{"formula": "amorphous SiO2 with 4.1 OH per nm²", "case": "reaction [C2H3O2]* + Mo(cht)(CO)3 → [C2H3O2]Mo(cht)(CO)2* + CO (Mo(cht)(CO)3 = tricarbonyl(cycloheptatriene)molybdenum) at a full inhibitor layer of acetic acid (bound by AcOH + OH* → C2H3O2* + H2O; 3.4 per nm²), 1.45 nm² cell, gas at 10 Pa", "xc": "transition-state theory on optB88-vdW//r2SCAN+rVV10", "remark": "not checked against measurements; one patch of a glass that a learned potential made; the slab has a lower form; with estimated vibrations", "Arrhenius activation energy for product desorption into the gas phase at 250 °C [eV]": 0.27, "log10 k in s⁻¹ for the product desorption step at 250 °C": 11.0}